Simulation summary

According to GGA-PBE, a (10-10)-oriented HfSiO4 surface in P6_3mc, no. 186 (film thickness 5.1 Å) has a valence band maximum below the vacuum level of 7.59 eV.
At the GGA-PBE level, a (001)-oriented MnP-type NiSi surface in Pnma, no. 62 (film thickness 5.6 Å) shows an E_surf of 1.86 J/m².
At the r²SCAN level, Al on the Pb site in alpha-PbO (1-in-16 replacement) (remark: doubtful: it includes the strain energy of another functional's geometry) shows a substitutional energy of -1.66 eV.
At the PET-OMat-S (machine-learned potential) level, MgVAsO6 in Cm, no. 8 shows a maximum zone-centre vibrational frequency of the computational cell of 944.4 1/cm.